Hf3NbC3N in Amm2
functional: PET-MAD-S 1.6 (machine-learned potential)
remark: without LO-TO splitting
highest phonon wavenumber at q = 0 (without LO–TO splitting): 680 cm^-1

α-silicon nitride in P31c, under +1.8% shear between [0001] and [11-20]
functional: r2SCAN
electron effective mass: 0.69 m₀
experiment: Si3N4 (amorphous): electron mass = 0.5 m_e (film, approximate value)

dicobalt carbide in Pnnm, under uniaxial strain of -1.6% in the [001] direction
functional: MVS
electronic density of states near the Fermi level (within about 0.2 eV): 0.954 states/eV per atom

HfIrPd in Cmcm
functional: r2SCAN
volume per atom: 17 Å³ per atom

PuIr3B2 in P6/mmm
functional: MACE-MPA-0 (machine-learned potential)
Hill-averaged shear modulus G_H: 138.0 GPa
modulus of elasticity (Hill average): 355.0 GPa
second-order elastic constant C11: 435.0 GPa
second-order elastic constant C12: 157.0 GPa
second-order elastic constant C13: 211.8 GPa
second-order elastic constant C33: 473.1 GPa

hexagonal zinc metatitanate, ε = +1% along [0001], all other strain components zero
functional: HSE06
electron effective mass: 2.65 m₀

LaGeBi2 in P4/mmm
functional: HSE06
theoretical band gap: 0.0 eV

SnSiFe6Ge4 in P6/mmm
functional: MACE-MPA-0 (machine-learned potential)
second-order elastic constant C44: 59.29 GPa
VRH Poisson's ratio: 0.255
polycrystalline longitudinal sound velocity: 5.560 km/s
transverse elastic wave velocity in the polycrystal: 3.187 km/s
Debye temperature Θ_D from the average sound velocity: 430.4 K